DFT results

In-Ga-Zn oxide (amorphous, 5:1:6 metal atomic ratio), O atom (bonded to 4 In at 2.13 to 2.56 Å), quenched sample no. 1, free of defects
functional: r2SCAN with semicore states
remark: such values missed their lab check; a learned potential made the glass
quadrupole coupling C_Q of ¹⁷O: 4.19 MHz

am-InGaZnO₄, O atom (bonded to 2 In, 1 Ga and 1 Zn; 3.28 Å from the defect) at an O vacancy holding one H (charge -1; as H on metal; the missing O was bonded to 2 In and 1 Ga; nearest metals In at 1.9 Å, In at 2.5 Å, Ga at 3.1 Å, Ga at 3.7 Å and Ga at 3.8 Å)
functional: LAK on r2SCAN geometries
remark: such values missed their lab check; a learned potential made the glass; it may ionize in a larger cell; metals trap two of the electrons, and in HSE06 such forms are almost never as stable as charge +1; the sign means little, as η is near 1
quadrupole coupling C_Q of ¹⁷O: -2.81 MHz

In-Ga-Zn oxide (amorphous, 1:3:2 metal atomic ratio), O atom (bonded to 1 Ga and 3 Zn at 1.87 to 1.98 Å), quenched sample no. 1, free of defects
functional: DFT (r2SCAN)
remark: such values missed their lab check; a learned potential made the glass
quadrupole coupling C_Q of ¹⁷O: 2.12 MHz
field-gradient asymmetry η: 0.09

In-Ga-Zn oxide (amorphous, 4:2:3 metal atomic ratio), O atom (bonded to 2 In and 1 Zn at 1.90 to 2.19 Å), quenched sample no. 3, free of defects
functional: r2SCAN with semicore states
remark: such values missed their lab check; a learned potential made the glass
quadrupole coupling C_Q of ¹⁷O: 3.95 MHz

In-Ga-Zn oxide (amorphous, 1:4:1 metal atomic ratio), O atom (bonded to 3 Ga; 3.75 Å from the defect) at interstitial H (charge +1; as a hydroxyl; nearest metals Ga at 2.5 Å, Ga at 2.5 Å, Ga at 2.7 Å, Ga at 2.7 Å and Ga at 2.8 Å)
functional: DFT (r2SCAN)
remark: such values missed their lab check; a learned potential made the glass
quadrupole coupling C_Q of ¹⁷O: 4.60 MHz
field-gradient asymmetry η: 0.19

In-Ga-Zn oxide (amorphous, 3:2:1 metal atomic ratio), O atom (bonded to 4 In; 3.25 Å from the defect) at an O vacancy holding one H (charge -1; as H on metal; the missing O was bonded to 2 In, 1 Ga and 1 Zn; nearest metals Ga at 2.1 Å, In at 2.1 Å, Zn at 2.4 Å, In at 2.5 Å and In at 3.6 Å)
functional: LAK on r2SCAN geometries
remark: such values missed their lab check; a learned potential made the glass; metals trap two of the electrons, and in HSE06 such forms are almost never as stable as charge +1; includes a lasting rearrangement of the glass
quadrupole coupling C_Q of ¹⁷O: 2.23 MHz

amorphous In-Ga-Zn oxide (In:Ga:Zn = 1:2:1), O atom (bonded to 2 In and 2 Ga; 3.87 Å from the defect) at interstitial H (charge +1; as a hydroxyl; nearest metals Ga at 2.5 Å, Ga at 2.5 Å, In at 2.6 Å, Ga at 2.9 Å and Ga at 3.3 Å)
functional: LAK on r2SCAN geometries
remark: such values missed their lab check; a learned potential made the glass
quadrupole coupling C_Q of ¹⁷O: 2.92 MHz

amorphous In-Zn-O with In:Zn = 1:3, O atom (bonded to 4 Zn at 1.91 to 2.14 Å), quenched sample no. 4, free of defects
functional: LAK on r2SCAN geometries
remark: such values missed their lab check; a learned potential made the glass
quadrupole coupling C_Q of ¹⁷O: 3.68 MHz

In-Ga-Zn oxide (amorphous, 5:1:3 metal atomic ratio), O atom (bonded to 1 In and 2 Zn at 1.87 to 2.15 Å), quenched sample no. 2, free of defects
functional: LAK on r2SCAN geometries
remark: such values missed their lab check; a learned potential made the glass
quadrupole coupling C_Q of ¹⁷O: 2.36 MHz